Computed values

Calculations on Sb2Te5 (C2/m) with PBEsol+D3 yield a theoretical band gap of 0.00 eV. With HSE, we obtain for the (100) surface plane of potassium orthovanadate (K3VO4) (I-42m, #121) (11.1 Å thick layer) an ionization potential of 5.51 eV. With r²SCAN, we obtain for a Hf-on-Zr substitution in Zr2ZnGa3 (R-3m, #166) (site fraction 1/8) a substitution energy of 0.38 eV. With r²SCAN, we obtain for the (100) surface plane of Nb2Ti3C5 (C2/m, #12) (8.9 Å thick layer) a work function of 3.91 eV. Calculations on a Cu-on-Au substitution (next to 6 Al) in Sr2Au5Al5 (Pmmm, #47) (site fraction 1/10) with r²SCAN yield a density of states within about 0.4 eV of the Fermi level of 0.352 states/eV per atom. Calculations on Nb5Ag (P2/m, #10) with optB88-vdW yield a density of states within about 0.4 eV of the Fermi level of 0.977 states/eV per atom. With GGA-PBEsol, we obtain for Ba2SnBi2 (P4/mbm, #127) (remark: doubtful: the cell is unstable against strain in DFT) an elastic constant C11 of 19.03 GPa, an elastic constant C12 of 61.26 GPa, an elastic constant C13 of 24.27 GPa, an elastic constant C33 of 63.00 GPa and an elastic constant C44 of 20.43 GPa. With BEEF-vdW, we obtain for the (100) surface plane of TaMnPt2 (I4/mmm, #139) (7.7 Å thick layer) a density of states within about 0.2 eV of the Fermi level of 0.880 states/eV per atom, a spin polarisation near the Fermi level of -12.71 % and a largest spin moment on one atom of 4.049 μB. Calculations on Pd7Ag2 (P-31m) with SevenNet-l3i5 (machine-learned potential) yield a bulk modulus of 150 GPa. Calculations on MnWFeB2 (Cmmm, #65) with r²SCAN yield a density of states within about 0.4 eV of the Fermi level of 0.508 states/eV per atom, a spin polarisation near the Fermi level of 25.12 % and a largest spin moment on one atom of 2.344 μB. With GAM, we obtain for Ru substituting for Nb in AlB2-type NbB2 (P6/mmm) (12.5% Ru) (remark: doubtful) a density of states within about 0.4 eV of the Fermi level of 0.348 states/eV per atom. Calculations on the (001) surface plane of ScSbO4 (P2_1/c, #14) (10.5 Å thick layer) with HSE yield a surface energy of 1.45 J/m². Calculations on Na3LaCl6 (R-3, #148) with HSE yield a lattice constant a of 7.085 Å, a lattice constant c of 19.97 Å, a density of 2.413 g/cm³, a mean distance to the nearest neighbour of 2.773 Å and a shortest distance between two atoms of 2.761 Å. With r²SCAN, we obtain for a B-on-C substitution (site 2 of 2) in Hf8C3N2 (C2/m, #12) (site fraction 1/6) a lattice constant a of 11.26 Å, a lattice constant b of 6.503 Å, a lattice constant c of 5.655 Å, a mean distance from the doped site to its 6 nearest neighbours of 2.287 Å and a change in volume per atom of 0.906 %. Calculations on a two-dimensional structure of Sb2AsS2 (C2/m, #12) (2-layer slab) with HSE06+D3 yield a theoretical band gap of 1.28 eV. With HSE, we obtain for a Cd-on-In substitution (13-fold site) in In8GaSn6 (R-3, #148) (site fraction 1/16) a density of states within about 0.4 eV of the Fermi level of 0.401 states/eV per atom.